Calculated properties

At the HSE06+SOC level, n-type conduction in Ba2GeTe2Se2 in P2_1/m shows a Seebeck coefficient at 900 K (doping 1e+18 per cm³) of -634 μV/K, a Seebeck coefficient at 900 K (doping 1e+19 per cm³) of -436 μV/K, a Seebeck coefficient at 900 K (doping 1e+20 per cm³) of -240 μV/K and a Seebeck coefficient at 900 K (doping 1e+21 per cm³) of -79 μV/K.

According to r²SCAN+SOC, n-type conduction in Si(PO4)(OH) in C2/c has a Seebeck coefficient at 900 K (doping 1e+18 per cm³) of -542 μV/K, a Seebeck coefficient at 900 K (doping 1e+19 per cm³) of -346 μV/K and a Seebeck coefficient at 900 K (doping 1e+20 per cm³) of -162 μV/K.

At the r²SCAN+SOC level, n-type conduction in monoclinic Ga2O3 shows a Seebeck coefficient at 900 K (doping 1e+18 per cm³) of -466 μV/K, a Seebeck coefficient at 900 K (doping 1e+19 per cm³) of -272 μV/K and a Seebeck coefficient at 900 K (doping 1e+20 per cm³) of -107 μV/K.

According to r²SCAN+SOC, p-type carriers in Li3PrBi2 in P-3m1 (remark: The undoped crystal's own electrons and holes change the coefficient by 10 μV/K or more up to 10²⁰ per cm³ at 300 K, up to 10²⁰ at 600 K and up to 10²⁰ at 900 K, and the second set's often at heavier doping and lower temperature too. Those values, of which some even have their sign reversed, hang on the overlap, and on giving electrons and holes the same relaxation time. r2SCAN can close a real gap. In the DFT code and without spin-orbit coupling, HSE06 gives these bands no gap) has a Seebeck coefficient at 900 K (doping 1e+18 per cm³) of -23 μV/K, a Seebeck coefficient at 900 K (doping 1e+19 per cm³) of -22 μV/K, a Seebeck coefficient at 900 K (doping 1e+20 per cm³) of -10 μV/K and a Seebeck coefficient at 900 K (doping 1e+21 per cm³) of 50 μV/K.

At the r²SCAN+SOC level, p-type carriers in Ba4SrO5 in I4/m shows a Seebeck coefficient at 900 K (doping 1e+18 per cm³) of 807 μV/K, a Seebeck coefficient at 900 K (doping 1e+19 per cm³) of 609 μV/K, a Seebeck coefficient at 900 K (doping 1e+20 per cm³) of 412 μV/K and a Seebeck coefficient at 900 K (doping 1e+21 per cm³) of 225 μV/K.

According to r²SCAN+SOC, n-type conduction in CaIn2O4 in Pnma has a Seebeck coefficient at 900 K (doping 1e+18 per cm³) of -476 μV/K, a Seebeck coefficient at 900 K (doping 1e+19 per cm³) of -281 μV/K and a Seebeck coefficient at 900 K (doping 1e+20 per cm³) of -113 μV/K.

At the r²SCAN+SOC level, n-type conduction in BiI3 in P-31m shows a Seebeck coefficient at 900 K (doping 1e+18 per cm³) of -541 μV/K, a Seebeck coefficient at 900 K (doping 1e+19 per cm³) of -347 μV/K, a Seebeck coefficient at 900 K (doping 1e+20 per cm³) of -174 μV/K and a Seebeck coefficient at 900 K (doping 1e+21 per cm³) of -75 μV/K.

At the r²SCAN+SOC level, holes in In5GaF8 in I-4 shows a Seebeck coefficient at 900 K (doping 1e+18 per cm³) of 847 μV/K, a Seebeck coefficient at 900 K (doping 1e+19 per cm³) of 649 μV/K, a Seebeck coefficient at 900 K (doping 1e+20 per cm³) of 450 μV/K and a Seebeck coefficient at 900 K (doping 1e+21 per cm³) of 252 μV/K.

According to HSE06+SOC, n-type conduction in CdSnAsP in I2_12_12_1 has a Seebeck coefficient at 900 K (doping 1e+18 per cm³) of -291 μV/K and a Seebeck coefficient at 900 K (doping 1e+19 per cm³) of -132 μV/K.

According to HSE06+SOC, holes in Ti2NiRuSb2 in I-42d has a Seebeck coefficient at 900 K (doping 1e+18 per cm³) of 129 μV/K, a Seebeck coefficient at 900 K (doping 1e+19 per cm³) of 496 μV/K, a Seebeck coefficient at 900 K (doping 1e+20 per cm³) of 367 μV/K and a Seebeck coefficient at 900 K (doping 1e+21 per cm³) of 189 μV/K.

At the HSE06+SOC level, p-type carriers in Rh2UO6 in P4_2/mnm shows a Seebeck coefficient at 900 K (doping 1e+18 per cm³) of 811 μV/K, a Seebeck coefficient at 900 K (doping 1e+19 per cm³) of 613 μV/K, a Seebeck coefficient at 900 K (doping 1e+20 per cm³) of 414 μV/K and a Seebeck coefficient at 900 K (doping 1e+21 per cm³) of 217 μV/K.

According to HSE06+SOC, electrons in PdSeO3 in C2/m has a Seebeck coefficient at 900 K (doping 1e+18 per cm³) of -679 μV/K, a Seebeck coefficient at 900 K (doping 1e+19 per cm³) of -481 μV/K, a Seebeck coefficient at 900 K (doping 1e+20 per cm³) of -284 μV/K and a Seebeck coefficient at 900 K (doping 1e+21 per cm³) of -101 μV/K.

According to r²SCAN+SOC, holes in AuOF in R-3 (remark: The holes are so heavy that they may hop rather than move in bands, which the calculation assumes) has a Seebeck coefficient at 900 K (doping 1e+18 per cm³) of 816 μV/K, a Seebeck coefficient at 900 K (doping 1e+19 per cm³) of 619 μV/K, a Seebeck coefficient at 900 K (doping 1e+20 per cm³) of 421 μV/K and a Seebeck coefficient at 900 K (doping 1e+21 per cm³) of 221 μV/K.

According to HSE06+SOC, electrons in Li6AsS5I in Cc has a Seebeck coefficient at 900 K (doping 1e+18 per cm³) of -500 μV/K, a Seebeck coefficient at 900 K (doping 1e+19 per cm³) of -304 μV/K and a Seebeck coefficient at 900 K (doping 1e+20 per cm³) of -131 μV/K.

According to HSE06+SOC, n-type conduction in BaSrCu2S2F2 in P4mm has a Seebeck coefficient at 900 K (doping 1e+18 per cm³) of -617 μV/K, a Seebeck coefficient at 900 K (doping 1e+19 per cm³) of -419 μV/K, a Seebeck coefficient at 900 K (doping 1e+20 per cm³) of -224 μV/K and a Seebeck coefficient at 900 K (doping 1e+21 per cm³) of -66 μV/K.

According to HSE06+SOC, p-type carriers in orthorhombic Ru2Si3 has a Seebeck coefficient at 900 K (doping 1e+18 per cm³) of 485 μV/K, a Seebeck coefficient at 900 K (doping 1e+19 per cm³) of 294 μV/K and a Seebeck coefficient at 900 K (doping 1e+20 per cm³) of 124 μV/K.